First-principles data

Calculations on an In atom (bonded to 4 O; to 5 O without the defect; 3.68 Å from the defect) at an O vacancy (charge 0; the missing O was bonded to 3 Ga; nearest metals Ga at 1.4 Å, Ga at 1.6 Å, Ga at 2.3 Å, In at 3.2 Å and In at 3.7 Å) in In-Ga-O in the amorphous phase (In:Ga at. ratio 1:2) with r2SCAN (remark: such values missed their lab check, which had only other elements; a learned potential made the glass; includes a lasting rearrangement of the glass) yield a ¹¹⁵In quadrupole coupling C_Q (eQV_zz/h) of -350 MHz and an electric-field-gradient (EFG) asymmetry η of 0.70.

With rev-vdW-DF2, we obtain for the reaction Ru(chd)(CO)3* → Ru(chd)(CO)2* + CO* on Al/Ru-terminated RuAl(110) (chd: 1,3-cyclohexadiene) (remark: this method puts whole depositions too far uphill) an energy of reaction with all species adsorbed separately of -0.68 eV.

With ωB97M-V/SMD//B3LYP-D4, we obtain for the aqueous cleavage of the Si-O bond of Si(OH)F2-OH by F⁻ with NH4⁺ (3 further explicit waters, etchant at 1 mol/L, its parts already together, associative path) (remark: this method missed its lab check) a ΔG‡ component at 25 °C from the electronic energy in vacuum of 50.5 kJ mol⁻¹, a continuum solvation contribution to the Gibbs energy of activation at 25 °C of 20.5 kJ mol⁻¹, a ZPE contribution to ΔG‡ at 25 °C of -15.3 kJ mol⁻¹, a thermal correction to ΔH‡ at 25 °C (ZPE not included) of -0.1 kJ mol⁻¹ and a −TΔS contribution to ΔG‡ at 25 °C of -0.1 kJ mol⁻¹.

Calculations on a nitrogen interstitial (Nᵢ) in VSi₂ (P6₂22, No. 180) (most favorable position, N surrounded by 2 Si and 3 V atoms) with r2SCAN (remark: rough, from a coarse k-mesh) yield an Ω_rel of 10.6 Å3.

With PBEsol on r²SCAN geometries, we obtain for an iridium dopant on a hafnium site (Ir_Hf) in HfB₂ (P6/mmm, No. 191) (remark: not checked against measurements; may not be converged with the cell's size) a solution energy of Ir relative to bulk Ir and bulk Hf of 5.63 eV.

With r²SCAN+rVV10, we obtain for the band of the Si-O stretch of O bonded to Mo and Si (mixed with the symmetric Mo-O stretch of O bonded to Mo and Si; the higher in wavenumber of 2 such; one mode per cell) at the reacting site before the step O-H* + (O)2MoCl3* → (O)3MoCl2* + HCl (earlier: MoCl5 binds at O-H and loses Cl as HCl, then the grafted group loses Cl as HCl to another O-H) on amorphous SiO2 with 4.1 OH per nm² (1.5 nm² cell) (remark: not checked against measurements; one small patch, and a learned potential made the glass; noisy force constants) an IR band intensity per simulation cell (electric field along the surface normal) of 270 km/mol.

With PBEsol on rescaled r²SCAN geometries, we obtain for the interstitial H-H pair in Mo (Im-3m, No. 229) (108-site supercell, H–H distance 2.20 Å, 2 shared host neighbors, each H coordinated by 4 Mo) (remark: not checked against measurements) a binding energy Eb (positive values indicate an attractive interaction) of 0.034 eV.

With PBEsol on r²SCAN+rVV10 geometries, we obtain for a ferroelectric Pca2_1 Hf₀.₅Zr₀.₅O₂(001) film sandwiched between Rh(111) electrodes under short-circuit conditions (8-cation-layer film, cation-ordered, fcc Rh electrodes strained to the film's lattice, monodomain, sharp interfaces, polarization referenced to the cubic fluorite phase) (remark: not checked against measurements; the electrode is strained by up to 5.4%) an electric field across the film thickness (negative when opposing the polarisation) of 3.1 MV/cm.

Calculations on the reactant adduct in the vapor-phase ligand-exchange step TiH₃Cl + BH₃ → TiH₄ + BH₂Cl (calculated as a singlet) with ωB97X-D3(BJ) yield a H-B MBO (additional reactant–reactant bond) of 0.67 and a Hirshfeld fragment charge (first reactant) of 0.09 e.

Calculations on near-interface N_O in an a-SiO₂/a-InGaZnO₄ stack (6.5 Å into the a-InGaZnO₄ from interface 1) with HSE06 (remark: one site in one model; shallow levels aren't counted; includes a wider rearrangement of the stack; a lower state of another sort isn't counted; a more oxidized form may be more stable) yield a stable charge state at the VBM of amorphous InGaZnO₄ of 5 e and a q at EF = E_CBM of amorphous InGaZnO₄ of -1 e.

With r²SCAN+rVV10, we obtain for RuO₄ on the bare nickel (111) surface (molecular adsorption, coverage 1.20 nm⁻²) a substrate deformation energy E_def,sub of 0.30 eV, a molecular deformation energy on adsorption of 5.91 eV, an E_int between the deformed adsorbate and surface of -10.97 eV, a non-local dispersion part of the adsorption energy of -0.49 eV, an adsorption-induced change in zero-point energy of -0.01 eV and an ω_max of the adsorbate (harmonic) of 990 cm-1.

With PBEsol on r²SCAN geometries, we obtain for a beryllium interstitial (Beᵢ) in TaN (P-6m2, No. 187) (remark: not checked against measurements) a solution energy of Be relative to bulk Be of 3.04 eV.

With HSE06, we obtain for Zn on Al's site next to interstitial Cu in alpha-Al2O3 (R-3c) (charge +1, spin 1/2, about C1 symmetry, nucleus: Al with 6 O at 1.83 to 1.97 Å and 1 Cu at 2.28 Å, 2.28 Å from the atom with the most spin) (remark: the isotropic part lacks core polarization) an a_iso(²⁷Al) of -5.06 MHz and a ²⁷Al dipolar hyperfine coupling b (A∥ = a_iso + 2b) of 0.92 MHz.

Calculations on the first transition state in the aqueous cleavage of the Si-F bond of Si(OH)3-F by OH⁻ (1 further explicit water, etchant at 1 mol/L, associative path; at this point: Si-O forms and H transfer) with B3LYP-D4/C-PCM yield a length of the Si–F bond to the leaving group of 1.632 Å, an imag. freq. (abs. value) of 160 cm-1, a silicon–oxygen separation along the forming bond of 2.513 Å and an entering group–reaction centre–leaving group angle of 173 degrees.

With r2SCAN, we obtain for AlAs (F-43m) with C on 1.56% of the As sites (3.4×10²⁰ cm⁻³) (periodic array of neutral dopants, at the undoped r2SCAN lattice, no spin-orbit coupling) (remark: the same calculation in HSE06 missed its lab check) a calculated band gap change of the undoped host at the same hole concentration in a jellium background of 0.012 eV, a hole optical mass in the jellium-doped pure host at equal carrier density of 0.540 m_0 and an unscreened plasmon energy of the undoped host at matched hole density in a homogeneous neutralizing background of 0.934 eV.

With r2SCAN, we obtain for vacancy-mediated ruthenium diffusion in Ag (Fm-3m, No. 225) (on the Ag sublattice, in a pair with one Ag vacancy) a net Bader charge of the Ru atom in the transition state of 0.14 e, a Ru magnetic moment at the saddle point of 2.05 μ_B, a relaxation volume at the saddle point of -4.6 Å3 and a d_min(Ru-Ag) at the TS of 2.68 Å.

With optB86b-vdW on r²SCAN geometries, we obtain for vacancy-mediated iridium diffusion in TiN (Fm-3m, No. 225) (N-site species + V_N pair, chemical-potential range cut off by elemental precipitation or spontaneous vacancies, stability against other compounds not imposed) (remark: the same calculation in r2SCAN missed its lab check; diffusion in real samples may be far faster) a Q with thermal equilibrium vacancies (Ti-rich limit) of 3.11 eV and a Q with thermal equilibrium vacancies (N-rich limit) of 5.62 eV.

Calculations on Nb migration by the vacancy mechanism in W (Pm-3n) (on W's site, paired with a vacancy of W) with PBEsol on r²SCAN geometries (remark: the same calculation in r2SCAN missed its lab check on differences between solutes) yield a Q with thermal equilibrium vacancies of 6.66 eV and an activation energy of diffusion at a fixed vacancy concentration of 2.91 eV.

Calculations on the Al(CH₃)₃* → Al(CH₃)₂* + CH₃* step on a mixed Al/Sc-terminated Al₃Sc(111) slab carrying 4.3 co-adsorbed N(CH₃)₂ per nm² (surface cell area 1.16 nm²) with harmonic transition-state theory on rev-vdW-DF2 (remark: this method missed its lab check on clean surfaces' barriers; the saddle has no imaginary mode on a rigid slab; the layer rearranges into a higher form than its reference, and a lower one may exist; the barrier may be too low, as DFT didn't follow the whole path) yield a lg(k_rev/s⁻¹) at 300 °C, site-normalised, unit coverages of 1.1 and a log10(reaction probability per collision from the gas) at 300 °C, site blocking by the layer ignored of -10.8.

With r²SCAN+rVV10//rev-vdW-DF2, we obtain for the reaction 31 NiCp(NO)(g) + 31 SiHCl3(g) + 105 H2(g) → Ni31Si12(s) + 31 CpH(g) + 19 SiCl2(g) + 55 HCl(g) + 31 NH3(g) + 31 H2O(g) (remark: this method missed its lab check, putting depositions too far uphill) a ΔE_elec of reaction of -54.66 eV, a Gibbs reaction energy at 200 °C, all gases at 1 bar each of -51.34 eV, a Gibbs reaction energy at 300 °C, all gases at 1 bar each of -53.69 eV and a Gibbs reaction energy at 400 °C, all gases at 1 bar each of -55.72 eV.

Calculations on iridium diffusing interstitially in HfC (Fm-3m, No. 225) with r2SCAN (remark: not checked against measurements) yield a migration barrier in all three dimensions of 1.78 eV, a solution energy at the highest saddle point, relative to bulk Ir of 9.90 eV, an energy of the true interstitial relative to the lowest-energy configuration, in which it occupies a host site of 0.79 eV and an interstitial migration energy Em along a path that never takes a substitutional site of 0.99 eV.

Calculations on the reactant complex of the gas-phase protolysis Ti(N(CH3)2)2Cl2 + CH3OH → Ti(N(CH3)2)2(CH3O)Cl + HCl (singlet) with ωB97X-D3(BJ) yield an entropy relative to the separated reactants at 298 K and 1 bar of -167.9 J/(mol K) and a Hirshfeld fragment charge (first reactant) of -0.17 e.

Calculations on an O atom (of a hydroxyl; neighbours In at 2.22 Å (which has 5 O), In at 2.23 Å (5 O), In at 2.23 Å (6 O); H at 1.019 Å; 1.02 Å from the defect) at interstitial H (charge +1; as a hydroxyl; nearest metals Ga at 2.4 Å, In at 2.6 Å, In at 2.6 Å, In at 2.7 Å and In at 2.9 Å) in In-Ga-O in the amorphous phase (In:Ga at. ratio 1:1) (smeared by 1 eV, energy axis anchored to the peak position measured for ZnO) with r²SCAN with a full core hole (remark: not checked against measurements; a learned potential made the glass) yield an O K-edge absorption intensity at the top of peak 1 of 3 (as a cross section) of 0.88 Mb, a cross section at the 2nd of 3 maxima in the O K-edge NEXAFS of 1.20 Mb and a σ_abs at the 3rd of 3 O K-edge peaks of 0.42 Mb.

With r²SCAN molecular dynamics, we obtain for one impact of a neutral 25 eV Xe atom on clean Cu(111) (at normal incidence, lateral offsets 0.71 Å and 1.90 Å from two Cu atoms at the top, surface at 0 K, at F_max on the projectile) (remark: one trajectory, not a mean) a net force on the projectile of 30.8 eV/Å, a separation between the projectile and its nearest Cu neighbour of 1.76 Å, a projectile depth d below the host's uppermost atom (d < 0 above it) of -1.38 Å and a projectile kinetic energy of 11.72 eV.

With HISS, we obtain for interstitial H in amorphous In-Ga-Mg oxide (In:Ga:Mg = 1:1:1) (remark: a learned potential made the glass; not checked against measurements; in r2SCAN it would probably ionise first at some sites) a standard deviation over sites of the lowest single-hop migration barrier for H moving between metal atoms, charge state -1 of 0.36 eV.

With B2GP-PLYP-D3(BJ)//ωB97X-D3(BJ), we obtain for the gas-phase ion-pair formation e⁻ + LaEt2(OH) → LaEt2⁺ + OH⁻ + e⁻ (remark: not checked against measurements) a thermochemical reaction threshold ΔE(0 K) of 8.26 eV.

Calculations on gaseous WSF3 (name: trifluorosulfidotungsten) with binary-encounter-Bethe (BEB) theory on G0W0 levels//ωB97X-D3(BJ) (remark: not checked against measurements) yield a 70 eV total electron ionisation (EI) cross-section of 11.2 Å², a 100 eV total electron ionisation (EI) cross-section of 11.3 Å², a 200 eV total electron ionisation (EI) cross-section of 9.63 Å², a 500 eV total electron ionisation (EI) cross-section of 6.02 Å² and a 1000 eV total electron ionisation (EI) cross-section of 3.75 Å².

Calculations on a Zn atom (bonded to 3 O; to 4 O without the defect; 3.60 Å from the defect) at an O vacancy (charge +2; the missing O was bonded to 5 Zn; nearest metals Zn at 2.3 Å, Zn at 2.3 Å, Zn at 2.4 Å, Zn at 2.6 Å and Zn at 2.7 Å) in Ga-Zn-O in the amorphous phase (Ga:Zn at. ratio 1:5) with HSE06 on r²SCAN geometries (remark: such values missed their lab check; a learned potential made the glass; includes a lasting rearrangement of the glass) yield a ⁶⁷Zn C_Q of 53.2 MHz.

With LAK on r²SCAN geometries, we obtain for a Ga atom (bonded to 4 O at 1.85 to 1.91 Å) in Ga-Zn-O in the amorphous phase (Ga:Zn at. ratio 2:1) (melt-quench model no. 6, without defects) (remark: such values missed their lab check; a learned potential made the glass) a quadrupole interaction constant C_Q of the ⁷¹Ga nucleus of 20.8 MHz.

With r²SCAN+rVV10, we obtain for the reaction Zn(CH3)2(g) → ZnCH3* + CH3* (dissociative adsorption) at two atoms of one trimer (bare As and bare As) on bare GaAs(111)B surface in its (2×2) phase (1.66 nm² surface cell) (remark: this method missed its lab check on barriers) a transition-state energy relative to the adsorbed state of 0.84 eV, a TS energy vs. separated reactants of 0.47 eV, a barrier for the reverse reaction of 1.33 eV and an overall energy barrier (largest rise from any state to a later one) of 0.84 eV.

Calculations on a Ga atom (with a share of the trapped electrons; neighbours O at 1.88, 1.95 and 1.97 Å; nearest metal In at 2.91 Å; 1.35 Å from the defect) at an O vacancy with one H 2.6 Å away (charge -1; as H on metal; the missing O was bonded to 1 In and 2 Ga; the metals nearest to the vacant site are Ga at 1.4 Å, In at 1.9 Å, Ga at 2.1 Å, Zn at 3.1 Å and Ga at 3.4 Å) in amorphous In-Ga-Zn oxide (In:Ga:Zn = 1:4:1) with HSE06 ΔSCF on r²SCAN geometries (remark: not checked against measurements; a learned potential made the glass; metals trap two of the electrons, and in HSE06 such forms are almost never as stable as charge +1; without the cell's charged background, about 0.2 eV higher per unit of positive charge) yield a ΔBE(Ga 2p) relative to the Ga mean in the defect-free film of -0.63 eV.

Calculations on tetragonal (P42/nmc) ZrO₂:Sc,H with Sc at a cation-site fraction of 3.12% and H at an anion-site fraction of 1.56% (zero external stress, random alloy modelled by one Zr₃₁ScO₆₃H SQS) with r2SCAN (remark: not checked against measurements) yield a min(apc, bpc, cpc) of 5.090 Å, an intermediate edge length of the pseudocubic cell of 5.090 Å and a longest pseudocubic axis of 5.219 Å.